Calculated properties

substitutional nitrogen impurity (N_O) in low-density (4.75 g cm⁻³) amorphous InGaZnO$_{4}$, charge -1, as a nitride ion, with N bonded to Zn at 1.89 Å, Zn at 1.94 Å, Zn at 1.95 Å, In at 2.04 Å by DFT (r2SCAN) (remark: a learned potential made the glass) → highest defect-mode frequency in the harmonic, fixed-host approximation 718 cm^-1, Bader charge q$_{Bader}$ of that N -1.50 e
interstitial F in amorphous In-Ga-Zn oxide (In:Ga:Zn = 2:3:1), charge -1, as a fluoride ion, with F bonded to Ga at 1.98 Å, In at 2.19 Å by DFT (r2SCAN) (remark: a learned potential made the glass) → highest defect-mode frequency in the harmonic, fixed-host approximation 402 cm^-1, Bader charge q$_{Bader}$ of that F -0.82 e
Cl interstitial in amorphous In-Zn-O (In:Zn = 1:3), charge -1, as a chloride ion, with Cl bonded to Zn at 2.26 Å, Zn at 2.62 Å, Zn at 2.79 Å, In at 2.83 Å by DFT (r2SCAN) (remark: a learned potential made the glass) → highest defect-mode frequency in the harmonic, fixed-host approximation 293 cm^-1, Bader charge q$_{Bader}$ of that Cl -0.68 e
fluorine interstitial (F_i) in amorphous In$_{2}$O$_{3}$, q = -1, fluoride, d(F–In) = 2.11 Å, 2.28 Å by DFT (r2SCAN) (remark: a learned potential made the glass) → highest defect-mode frequency in the harmonic, fixed-host approximation 400 cm^-1, Bader charge q$_{Bader}$ of that F -0.81 e
one added water molecule (whole or as two hydroxyls) in amorphous In-Ga oxide (In:Ga = 2:1), charge 0, as two hydroxyls, with O bonded to In at 2.12 Å, In at 2.27 Å, In at 2.50 Å, and O bonded to Ga at 1.99 Å, In at 2.12 Å by DFT (r2SCAN) (remark: a learned potential made the glass) → highest defect-mode frequency in the harmonic, fixed-host approximation 3521 cm^-1, mean QTAIM charge of those O atoms -1.27 e
substitutional Cl on the O site in amorphous Ga-Zn-O (Ga:Zn = 2:1), charge -1, as a chloride ion, with two electrons trapped near it, with Cl bonded to Ga at 2.32 Å by DFT (r2SCAN) (remark: a learned potential made the glass; the ion has left its site, so it's more like an interstitial near a neutral vacancy) → highest defect-mode frequency in the harmonic, fixed-host approximation 250 cm^-1, Bader charge q$_{Bader}$ of that Cl -0.67 e
F interstitial in amorphous In-Zn-O (In:Zn = 1:5), fluorine incorporated as fluoride, binding three zinc atoms at 2.06, 2.07 and 2.08 Å, defect charge -1 by DFT (r2SCAN) (remark: a learned potential made the glass) → highest defect-mode frequency in the harmonic, fixed-host approximation 378 cm^-1, Bader charge q$_{Bader}$ of that F -0.81 e
one added water molecule (whole or as two hydroxyls) in amorphous In-Ga oxide (In:Ga = 1:1), charge 0, as two hydroxyls, with O bonded to In at 2.13 Å, In at 2.21 Å, and O bonded to In at 2.13 Å, In at 2.14 Å by DFT (r2SCAN) (remark: a learned potential made the glass) → highest defect-mode frequency in the harmonic, fixed-host approximation 3647 cm^-1, mean QTAIM charge of those O atoms -1.27 e